According to RPBE, CaFe2O4-type NaTi2O4(001) surface has a ΔE_H (RPBE) of 0.039 eV.
According to r²SCANh, Zn7BeIn8Al8O32 (space group Fmm2) has an E_f of -2.30 eV per atom.
According to an optimally tuned hybrid (PBE-based), Mg2ZnTe3 (space group Cc) has an optimally tuned short-range exact-exchange fraction of 39.9 % and a quadratic spread of the Wannier function used to tune the functional of 2.83 Å².
According to RPBE, thallium antimonide(401) surface (space group C2/m) has a surface energy per unit area of 0.04 J/m2.
At the r2SCAN meta-GGA level, Y3Ni5Al19 (space group Cmcm) shows a density of 4.12 g/cc, a decomposition energy ΔEd (compound minus competing phases) of 7 meV per atom, a cohesive energy of 4.38 eV per atom and a N(EF) of 0.26 per eV per atom.
According to r2SCAN meta-GGA, Mg2Ag5Al (space group Pbam) has an E_f of -0.14 eV per atom.
According to r2SCAN meta-GGA, K6Si2O7 (space group P21/c) has a r2SCAN-calculated ε_inf of 2.44.
At the r2SCAN meta-GGA level, Ba2Mg6Ge3 (space group P-62m) shows an average energy of a set of vacancies of 1.37 eV.
According to r2SCAN meta-GGA, Gd2WO6 (space group P212121) has a volume of 13.4 Å³ per atom.
According to r²SCAN+rVV10, a neutral oxygen monovacancy in InNbO3 (space group R-3) has a vacancy-induced change in total magnetic moment of 0.00 Bohr magnetons.
According to r2SCAN meta-GGA, Pt9Ag17Hg (space group R3m) has a net magnetic moment μ of 0.00 μB/atom.
At the r2SCAN meta-GGA level, Sc2TeS2 (space group Immm) shows a r2SCAN-calculated ε_inf of 8.85.